First-principles data

Ni2PdSb (space group Pmmn); r2SCAN; electrons per atom (filled shells, Sb 5p) 3.5; band centre from the Fermi level (filled shells, Sb 5p) -4.99 eV
La₂MnO₆ (space group C2/c); r2SCAN+U; Curie Weiss temperature -2.2 K
AgBi(SeO4)2 (space group I-4); r2SCAN + spin-orbit coupling; valence spin splitting 34 meV; conduction spin splitting 750 meV
CaPdGaGe₂ (space group I4mm); r2SCAN; width of hyperbolic range 0.00 eV; mean interband ε2 from 800 to 2500 nm 63
Cs2GeBr2Cl4 (space group I4/mmm); r2SCAN+rVV10 shifted to the HSE06 gap; calculated onset above band gap 0.50 eV; onset of direct absorption at 10 per μm 3.97 eV; direct absorption at 589 nm 0.00 per μm; efficiency of an ideal solar cell 0.5 μm thick by direct absorption 2.9 %
Rb2Sb4S7 (space group P-1); r2SCAN+rVV10; gap slope with pressure -49.9 meV/GPa; calculated gap slope with log volume 0.89 eV; calculated least direct gap slope with log volume 0.99 eV; hydrostatic bulk modulus 17.8 GPa
Sb₁₁S₁₈ (space group P1); r2SCAN+rVV10; states at the Fermi level per eV per atom of its element (Sb 5s) 0.10; states at the Fermi level per eV per atom of its element (Sb 5p) 0.049; states at the Fermi level per eV per atom of its element (S 3p) 0.21
Rb₄Np₃PuSe₈ (space group R-3m); r2SCAN+rVV10; sizes of spin moments (with spin-orbit coupling, Np) 3.60 μB; sizes of spin moments (with spin-orbit coupling, Pu) 4.72 μB; net spin moment (with spin-orbit coupling) 16.49 μB per formula unit
Y₂RhCuGa₄ (space group Amm2); r2SCAN; reflectance (450 nm) 47 %; reflectance (550 nm) 52 %; reflectance (633 nm) 56 %; reflectance (650 nm) 56 %
chalcopyrite CdSnAs2 (space group I-42d); r2SCAN+rVV10; bulk modulus 58 GPa
Y₃Ru₂Ge (space group P4/mmm); r2SCAN; plasma frequency 4.72 eV; rms Fermi velocity 6.81 ×10⁵ m/s; resistivity times mean free path 15.9 ×10⁻¹⁶ Ω m²; lowest plasma frequency 3.59 eV; highest plasma frequency 5.19 eV; resistivity times mean free path along best axis 13.4 ×10⁻¹⁶ Ω m²
Cu₄Zn₂Ga₃ (space group C2/m); r2SCAN; plasma frequency 7.09 eV; rms Fermi velocity 9.99 ×10⁵ m/s; resistivity times mean free path 10.3 ×10⁻¹⁶ Ω m²; lowest plasma frequency 6.09 eV; highest plasma frequency 7.77 eV; resistivity times mean free path along best axis 8.83 ×10⁻¹⁶ Ω m²